Computed values

## cobalt (Co) (P6₃/mmc), isolated [21̄1̄0] nanowire with a diameter of 0.46 nm, made, 4 atoms per repeat
r²SCAN on rescaled PBEsol geometries results
remark: this method missed its lab check on elements' work functions
WF: 4.15 eV

## scandium trialuminide (Al₃Sc) (Pm3̄m), unsupported (100) film with a thickness of 1.02 nm, made, 5 atomic layers, both faces Al-terminated, with 6 Cl atoms/nm² adsorbed in an ordered layer on the top face
RPBE on rescaled r²SCAN geometries results
remark: this method missed its lab check on elements' work functions
average work function of the top and bottom surfaces: 4.16 eV

## platinum (Pt) (Fm3̄m), unsupported (100) film with a thickness of 1.18 nm, made, 6 atomic layers
r²SCAN on rescaled PBEsol geometries results
remark: this method missed its lab check on elements' work functions
WF: 5.74 eV

## CN(ads) on Ti₅Si₃(0001), mixed Si–Ti termination, 1.44 nm² cell
rev-vdW-DF2 results
remark: the surface itself rearranges; at best metastable in rev-vdW-DF2; the program warned about an electronic state
work function at a coverage of 9.7 per nm²: 6.26 eV
average QTAIM (Bader) charge per adsorbate at 9.7 nm⁻²: -1.57 e

## O adlayer on the Ru(101̄5) surface, 1.35 nm² cell
rev-vdW-DF2 results
work function at a coverage of 8.9 per nm²: 6.38 eV
average QTAIM (Bader) charge per adsorbate at 8.9 nm⁻²: -0.78 e
work function at a coverage of 11.8 per nm²: 6.55 eV
average QTAIM (Bader) charge per adsorbate at 11.8 nm⁻²: -0.77 e
work function at a coverage of 13.3 per nm²: 6.83 eV
average QTAIM (Bader) charge per adsorbate at 13.3 nm⁻²: -0.75 e

## molybdenum phosphide (MoP) (P6̄m2), unsupported (0001) film with a thickness of 1.75 nm, made, 11 atomic layers, both faces Mo-terminated, with 5.5 H atoms/nm² adsorbed in an ordered layer on the top face
RPBE on rescaled r²SCAN geometries results
remark: this method missed its lab check on elements' work functions
average work function of the top and bottom surfaces: 3.99 eV

## pristine Cu(111), inhibitor layer of pinacolborane (bound by HBpin → BC6H12O2* + ½ H2), 1.48 nm² cell, 0.7 molecules per nm²
r²SCAN+rVV10 results
surface work function: 4.07 eV

## pseudomorphic copper on TiN(111) with a complete oxygen monolayer in the next nitrogen sites, 2 monolayers
r²SCAN+rVV10 results
remark: an idealized termination
work function (WF): 4.06 eV
shortest adlayer–O(substrate) interatomic distance, first adlayer: 1.93 Å
first-layer Bader charge per atom: 0.26 e
top-layer spin magnetic moment per atom (Hirshfeld, absolute value): 0.00 μ_B
d-band center of the topmost atomic layer (EF = 0): -2.20 eV